formula; space group; system; functional; remark; magnetic moment per atom [μB per atom]
IrAg; R-3m, #166; -; DFT (LDA); -; 0.0
LaMn3Si2; P6/mmm; on the lattice of LaOs3Si2; DFT-PBEsol; -; 1.1
Co7Cu3; Amm2, #38; uniaxially strained by -1% along [010]; DFT-PBEsol; -; 1.1
Tl3BiV2O8; P-3m1, #164; -; PBE+U; -; 0.0
Sr2RuNbO6; I4/m, #87; -0.75% (001) biaxial strain; PBEsol+D3(BJ)-ATM; -; 0.1
WTi3O8; C222, #21; +1.5% (010) biaxial strain; PW91; -; 0.1
ZrVSe4; P4/mmm; -; DFT-PBEsol; -; 0.3
TiVO4; I-4m2, #119; under 4 GPa; DFT-PBEsol; -; 0.1
ScZrVMn; Pmmm; -; DFT (LDA); not the ground state; 0.8
Co2GeSi; P4/mmm, #123; under 8 GPa; DFT-PBEsol; -; 0.2
AgTiS2; R3m, #160; using the AgZrS2 cell parameters; revPBE; -; 0.2
Cs2RuCl6; Fm-3m, #225; -; BLYP; -; 0.2